{"formula": "amorphous InGaZnO4 with 6.9 OH per nm²", "case": "band of the symmetric Si-Cl stretch of Cl bonded to Si (mixed with the skeletal bend at Si bonded to Cl, two O and Si; one mode per cell) at the reacting site after the step O-H* + O-Si(SiCl3)Cl2* → (O)2Si(SiCl3)Cl* + HCl (earlier: Si2Cl6 binds at O-H and loses Cl as HCl; SiCl3 = trichlorosilyl), 1.2 nm² cell", "xc": "PBEsol", "remark": "not checked against measurements; one small patch, and a learned potential made the glass; another conformer than in r2SCAN+rVV10; a dipole slope is far from the other methods'; the product may have lower forms; less sure, as it couples to atoms that were held; rough, from few k-points", "in-plane IR intensity per cell (x + y) [km/mol]": 58}
{"formula": "otherwise H-terminated Si(001)-2×1", "case": "band of the Ge-Si stretch of SiH3 bonded to Ge (one mode per cell) at the reacting site after the step Si2H6(g) → SiH3* + SiH3* (at neighbouring atoms of two dimers in one row (bare Si and bare Ge)), lateral cell size 2.4 nm²", "xc": "PBEsol", "remark": "not checked against measurements; the product may have lower forms; less sure, as it couples to atoms that were held", "infrared band strength per cell for out-of-plane polarisation [km/mol]": 0.0}
{"formula": "α-cristobalite SiO2(101) slab bearing 4.9 single silanols (≡Si-OH) per square nanometer of surface", "case": "band of the O-H stretch of weakly hydrogen-bonded OH bonded to Hf and Si (one mode per cell) at the reacting site after the step O-HfCl3* + H2Se → O-HfCl2(SeH)* + HCl (earlier: HfCl4 binds at O-H and loses Cl as HCl), lateral cell size 1.6 nm²", "xc": "PBEsol", "remark": "not checked against measurements; the product may have lower forms; rough, from few k-points", "in-plane IR intensity per cell (x + y) [km/mol]": 750}
{"formula": "hydroxylated m-HfO2(001) (7.6 μ-OH per nm²)", "case": "band of the antisymmetric Hf-O stretch of O bonded to three Hf (mixed with the antisymmetric Hf-O stretch of O bonded to two Hf; the highest in wavenumber of 3 such; one mode per cell) at the reacting site after the step O-H* + (O)2HfCl2* → (O)3HfCl* + HCl (earlier: HfCl4 binds at O-H and loses Cl as HCl, then the grafted group loses Cl as HCl to another O-H; one surface proton had also moved), lateral cell size 1.1 nm²", "xc": "rev-vdW-DF2", "remark": "not checked against measurements; the product may have lower forms", "infrared band strength per cell for out-of-plane polarisation [km/mol]": 110}
{"formula": "β-Si3N4(0001) with 6.0 NH2 and 6.0 NH per nm²", "case": "band of the Si-N stretch of NH2 bonded to Si (mixed with the motion of the slab's own bonds; 2 modes per cell) at the reacting site after the step N-H* + RuCp2 → N-Ru(C5H5)* + CpH, 1.5 nm² cell", "xc": "PBEsol", "remark": "not checked against measurements; the product may have lower forms", "infrared band strength per cell for out-of-plane polarisation [km/mol]": 8.6}
{"formula": "Ge(100)-(2×1), with one SH and one H on each dimer, and every SH on the same side of the row", "case": "band of the S-H stretch of weakly hydrogen-bonded SH bonded to Ge (the lower in wavenumber of 2 such; one mode per cell) at the reacting site after the step S-H* + Hf(NMe2)4 → S-Hf(NMe2)3* + HNMe2, 1.3 nm² cell", "xc": "PBEsol", "remark": "not checked against measurements; the product may have lower forms; rough, from few k-points", "in-plane IR intensity per cell (x + y) [km/mol]": 1300}